Computed values

monoclinic HfO2 [P2_1/c], hydrogen at the oxygen position (HO), net defect charge -1, hydrogen shifted from the triply coordinated oxygen position on relaxation | HSE | interatomic distance between H and the 4th nearest of the oxygen atoms neighboring it or its starting position 2.63 Å
In-Ga-O in the amorphous phase (In:Ga at. ratio 1:1), O atom (bonded to 2 In and 1 Ga; 2.61 Å from the defect) at an O vacancy holding one H (charge -1; as H on metal; the missing O was bonded to 1 In and 2 Ga; nearest metals In at 1.5 Å, Ga at 1.7 Å, Ga at 2.7 Å, Ga at 3.5 Å and In at 3.7 Å) | LAK on r2SCAN geometries (remark: such values missed their lab check; a learned potential made the glass; metals trap two of the electrons, and in HSE06 such forms are almost never as stable as charge +1) | NQCC C_Q for ¹⁷O 4.10 MHz
In-Zn-O in the amorphous phase (In:Zn at. ratio 1:2), In atom (bonded to 4 O; to 5 O without the defect; 2.61 Å from the defect) at an O vacancy holding one H (charge +1; as H on metal; the missing O was bonded to 3 In and 1 Zn; nearest metals Zn at 2.1 Å, In at 2.1 Å, In at 2.6 Å, In at 3.1 Å and In at 3.2 Å) | r²SCAN (remark: not checked against measurements; a learned potential made the glass; without the cell's charged background, about 0.2 eV higher per unit of positive charge; with the core hole its sign may differ) | initial-state In 1s core-level shift (CLS) from the mean In binding energy in the defect-free film 0.03 eV | ΔE_B(In 1s, initial state) with respect to the same site in the defect-free cell 0.24 eV
CuAu-I ordered As2GaIn [P-4m2], pair made of silicon at the indium position and a gallium monovacancy (SiIn–VGa), ordered alloy, ground-state structure in each charge state | HSE (remark: not checked against measurements) | ΔE_f (q = -1, E_F = E_VBM) at a hydrostatic volume change ΔV/V_0 = -1.5% -181 meV | ΔE_f (q = -1, E_F = E_VBM) at a hydrostatic volume change ΔV/V_0 = +1.5% 152 meV | E_form(ε_biax = -2%) − E_form(ε_biax = 0), (001) plane, q = -1, E_F = E_V -271 meV | E_form(ε_biax = +2%) − E_form(ε_biax = 0), (001) plane, q = -1, E_F = E_V 129 meV | strain-induced shift in formation energy for the lowest-energy defect orientation, uniaxial stress along tetragonal [100], -1% strain, q = -1, E_F = E_VBM -105 meV | strain-induced shift in formation energy for the lowest-energy defect orientation, uniaxial stress along tetragonal [100], +1% strain, q = -1, E_F = E_VBM 5 meV
hcp Ru(11-20) substrate with a thin melt-and-quench SiC coating, 45 atoms/nm² layer, averaged over 2 samples, 80 Å² surface cell | PBEsol + Boltzmann transport (remark: the same calculation in r2SCAN missed its lab check; a learned potential made the layer) | complement of the specularity parameter, 1 - p (0 for specular scattering) 0.842 | direction-averaged (ρ − ρ_bulk)·d per surface of a thick film 6.51 μΩ cm nm | one surface's contribution to (ρ − ρ_0)d in a thick film with current along [0001] 3.49 μΩ cm nm | one surface's contribution to (ρ − ρ_0)d in a thick film with current along [1-100] 9.54 μΩ cm nm
amorphous InGaZnO4 cooled from the melt at 270 K/ps, O atom (bonded to 2 In, 1 Ga and 1 Zn; 3.44 Å from the defect) at interstitial H (charge -1; as a hydroxyl; nearest metals Zn at 2.3 Å, In at 2.5 Å, In at 2.6 Å, In at 2.7 Å and In at 2.9 Å) | LAK on r2SCAN geometries (remark: such values missed their lab check; a learned potential made the glass; metals trap two of the electrons, and in HSE06 such forms are almost never as stable as charge +1) | NQCC C_Q for ¹⁷O 4.69 MHz
Pca2_1 Hf0.5Zr0.5O2 (001) slab in vacuum (6 cation layers), polar axis c, Hf and Zr in alternate planes, with 2 × (O added as a peroxide) on each face per 26 Å² cell, faces named by its polarization as cut | one-shot HSE06 on r2SCAN+rVV10 orbitals and geometries (remark: not checked against measurements; the film left that phase as it relaxed, and what it became depends on the search) | surface excess energy per unit area relative to the parent crystal and gaseous O2 at 0 K, averaged over both sides 2.033 J/m2 | ΔE vs. bulk m-phase (P21/c) and free O2 at 0 K 625.9 meV per cation
amorphous MoO3 with 4.1 × 10¹⁴ OH/cm² (model of Mo native oxide), reaction aniline → NHPh* + H* (by N-H scission), in-plane cell area 1.46 nm², pressure of the gas 10 Pa | transition-state theory on r2SCAN+rVV10 (remark: this method missed its lab check on sticking probabilities; a spin crossing wasn't calculated; an electron probably moves on adsorption; its electronic state is in doubt; one patch of a glass that a learned potential made; the adsorbed molecule is an ion; the path was followed in a higher electronic state; with estimated vibrations) | base-10 logarithm of the Arrhenius A factor for reaction from the adsorbed precursor state in s⁻¹ at 250 °C 11.8 | log10 k_fwd (k_fwd in s⁻¹, adsorbed reactant) at 250 °C -1.4
the gas-phase reaction Hf(OMe)3(OEt) → Hf(OMe)2(OEt) + OMe | a collision-limit estimate on r2SCAN-D4//PBE0-D3(BJ) (remark: not checked against measurements) | log10 k_∞ (s⁻¹), upper bound, 200 °C -30.9 | log10 k_∞ (s⁻¹), upper bound, 300 °C -21.9 | log10 k_∞ (s⁻¹), upper bound, 400 °C -15.7
pristine molybdenum (110) substrate, C atom (in C4F4; bonded to C and F, and to 3 Mo of the surface) of reacted hexafluorobutadiene (split into C4F4 (on Mo) and 2 × F (on Mo)), θ = 0.89 nm⁻² | PBEsol ΔSCF on r2SCAN+rVV10 geometries (remark: not checked against measurements; other products may be lower) | C 1s binding energy shift with respect to C bound to 2 F and another C in gaseous C4F6 (adsorbate-free surface's work function added) -5.76 eV
clean CoSi2(111) with the surface stacking sequence Si/Co/Si, surface Co atom (bonded to 7 Si, and to Mo of the adsorbate; 0.6 Å below the adsorbate-free surface's top heavy atom) beside reacted Mo(CO)6 (split into C5MoO5 (on Co and Si) and CO (on Co)), θ = 0.91 nm⁻² | PBEsol ΔSCF on r2SCAN+rVV10 geometries (remark: its lab check passed, but had no case like this; other products may be lower) | cobalt 2p3/2 core-electron binding energy shift (ΔCEBE) from the same level in the substrate -0.19 eV
isolated neutral Se–In atom pair, lowest-lying state found, unrestricted orbitals | scalar-relativistic r2SCAN | N↑ − N↓ at 0.3 Å separation 1 | N↑ − N↓ at 0.35 Å separation 1 | N↑ − N↓ at 0.45 Å separation 3 | N↑ − N↓ at 0.5 Å separation 1 | N↑ − N↓ at 0.6 Å separation 3 | N↑ − N↓ at 0.7 Å separation 1
alpha-quartz SiO2 [P3221], Zr on Si's site next to a vacancy of O, charge +1, spin 1/2, about C1 symmetry, nucleus: O with 1 Si at 1.63 Å and 1 Zr at 1.89 Å, 4.57 Å from the atom with the most spin | PBEsol on HSE06 geometries (remark: this charge is never the stable one) | Fermi contact hyperfine coupling a_iso of ¹⁷O -0.55 MHz | anisotropic part b of the ¹⁷O hyperfine interaction (A∥ = a_iso + 2b) -2.53 MHz | quadrupolar coupling constant χ of oxygen-17 -2.47 MHz | atomic spin population (Voronoi partitioning) 0.015 electrons
clean (110) surface of tungsten, reaction CoCp2 → C10H9Co* + H* (by C-H scission; CoCp2 = bis(cyclopentadienyl)cobalt), surface cell area 1.13 nm² | r2SCAN+rVV10 (remark: this method missed its lab check on barriers) | TS energy relative to separated reactants -3.63 eV
a free-standing (001) film of 8 cation layers cut from polar orthorhombic (Pca21) ZrO2, polar axis c, in-plane lattice relaxed, with areas as cut, bare, faces named by its polarization as cut | HSE06 on r2SCAN+rVV10 geometries (remark: not checked against measurements) | ΔE_bulk of the parent phase relative to the m-phase (P21/c) 62.7 meV per cation
perovskite CaHfO3, (001) film at +3% biaxial strain, space group P21/m, pseudocubic axes a ≤ b | r2SCAN+rVV10 (remark: not checked against measurements) | cell parameter a 4.096 Å | unit-cell edge length b 4.096 Å | length of lattice vector c 3.915 Å | formula-unit volume 65.64 Å³ | average bond angle at anions shared by neighboring octahedra 147.3 deg | maximum deviation of the cell angles from 90° 1.9 deg
Si0.5Ge0.5(100) (2×1) reconstruction with one Cl on each atom of the dimers, etch step (*Ge)(*Si)SiCl2 → the surface without it + SiCl2(g) (SiCl2 leaving; once the site has reacted with 1 Cl2), 1.22 nm² supercell | RPBE//r2SCAN+rVV10 (remark: not checked against measurements; includes the strain of a crowded layer; one random arrangement of the alloy) | ΔE to the adsorbed final state, prior to desorption 0.29 eV
gas-phase reaction NiMe2(tmeda) → NiMe(tmeda) + Me, tmeda: tetramethylethylenediamine | a collision-limit estimate on CCSD(T)//PBE0-D3(BJ) (remark: not checked against measurements) | log10 k_∞ (s⁻¹), upper bound, 200 °C -4.9 | log10 k_∞ (s⁻¹), upper bound, 300 °C -0.6 | log10 k_∞ (s⁻¹), upper bound, 400 °C 2.4
Ga-site-doped GaN (P63mc, [Si]/([Si]+[Ga]) = 2.78%, N_Si = 1.2×10²¹ cm⁻³), periodic neutral impurities, r2SCAN lattice of the undoped host, spin-orbit coupling neglected | r²SCAN (remark: not checked against measurements) | energy shift of the top of the valence band on doping, with the cores of the host atoms lined up -0.049 eV | Bloch spectral weight of the VB edge 93 % | Si character at the top of the valence band 0.2 % | change in CBM energy due to doping, with the host atom cores as reference -0.066 eV | Bloch spectral weight of the CB edge 99 % | Si contribution to the conduction band minimum 0.9 %
hydroxylated hexagonal La2O3(0001), with 10.0 OH per nm², HfCl4 adsorbed, 1.20 nm² cell | transition-state theory on rev-vdW-DF2//r2SCAN+rVV10 (remark: not checked against measurements; includes a rearrangement of the surface; the slab has a lower form; the surface has many forms, and lower ones may exist) | k_B T² d ln k_des/dT for molecular desorption at 250 °C 3.33 eV | common logarithm of k_des in s⁻¹ for the molecularly adsorbed species leaving intact at 150 °C -20.7 | common logarithm of k_des in s⁻¹ for the molecularly adsorbed species leaving intact at 250 °C -13.1 | common logarithm of k_des in s⁻¹ for the molecularly adsorbed species leaving intact at 350 °C -8.0 | common logarithm of k_des in s⁻¹ for the molecularly adsorbed species leaving intact at 450 °C -4.3
an isolated pair of neutral V and Co atoms, lowest electronic state found, classical scattering by the repulsive part of the potential, by centre-of-mass energy | scalar-relativistic MP2 (remark: not checked against measurements; less sure, as one determinant describes the pair poorly; far from CCSD(T), as second order isn't enough) | σ_MT(E = 100 eV) 2.83 Å² | σ_MT(E = 300 eV) 1.81 Å² | σ_MT(E = 1000 eV) 1.00 Å² | σ_MT(E = 3000 eV) 0.521 Å²
AlNi [Pm-3m], free-standing (111) slab, 1.73 nm thick,, 21-atomic-layer slab with two Al-terminated surfaces | r²SCAN (remark: not checked against measurements) | excess energy with respect to bulk at 0 K with metallic aluminum as the reference for surplus atoms 0.138 eV/atom | excess energy normalised by nominal surface area (T = 0 K, extra atoms referred to aluminum metal) 1.64 J/m2
Zn(C2H5) adsorbed on Rh(111) | rev-vdW-DF2 (remark: this method missed its lab check) | formation energy relative to Zn(s), CH4(g) and H2(g) 0.50 eV
zinc-blende AsGa, interstitial iridium (Ir_i), μ_tot(q = 0) = 1 μB, μ_tot(q = -1) = 0 μB | HISS (remark: other motions may carry the capture; the carrier changes its orbital on the way; such barriers missed their lab check, and real ones can be far lower) | Marcus activation energy for hole capture by the defect in charge state -1 1.07 eV